When a lutetium titanate (110)/indium phosphide (110) junction is calculated with r²SCAN+rVV10 with HSE06 band edges, the VBO (Lu₂Ti₂O₇ relative to InP) is -2.33 eV and the CBO (Lu₂Ti₂O₇ relative to InP) is 0.564 eV. When an argon(110)/Na₃AgO₂(001) junction is calculated with r²SCAN+rVV10 with HSE06 band edges, the VBO (Ar relative to Na₃AgO₂) is -8.37 eV and the CBO (Ar relative to Na₃AgO₂) is -0.256 eV. We ran r²SCAN+rVV10 with HSE06 band edges on Pbca HfO2(001) on Pnna GeAsSe(001) and found that its VBO (HfO₂ relative to GeAsSe) is -1.91 eV and its CBO (HfO₂ relative to GeAsSe) is 1.82 eV. We ran r²SCAN+rVV10 with HSE06 band edges on a calcium fluoride (110)/hexagonal copper aluminum oxide (101̄0) junction and found that its VBO (CaF₂ relative to CuAlO₂) is -5.38 eV and its CBO (CaF₂ relative to CuAlO₂) is 0.604 eV. When a cubic zinc sulfide (110)/zinc germanium nitride (010) junction, coincidence cell 2 is calculated with r²SCAN+rVV10 with HSE06 band edges, the VBO (ZnS relative to ZnGeN₂) is 0.598 eV and the CBO (ZnS relative to ZnGeN₂) is 0.738 eV. When a strontium bromide (110)/magnesium heptaboride (011) junction is calculated with r²SCAN+rVV10 with HSE06 band edges, the VBO (SrBr₂ relative to MgB₇) is -1.82 eV and the CBO (SrBr₂ relative to MgB₇) is 1.53 eV. We ran r²SCAN+rVV10 with HSE06 band edges on F-43m ZnS(110) on Pnma YScO3(100) and found that its VBO (ZnS relative to YScO₃) is 1.69 eV and its CBO (ZnS relative to YScO₃) is -1.21 eV. We ran r²SCAN+rVV10 with HSE06 band edges on a platinum disulfide (0001)/zinc gallate (111) junction and found that its VBO (PtS₂ relative to ZnGa₂O₄) is 0.321 eV and its CBO (PtS₂ relative to ZnGa₂O₄) is -2.90 eV.